Simulation summary

Task: estimate the LAK result for a sheet of In6Te3SeS2 (remark: doubtful: it includes the strain energy of another functional's geometry).
Answer: energy of mixing from In2TeSe and In2TeS as such sheets -1.415 meV/atom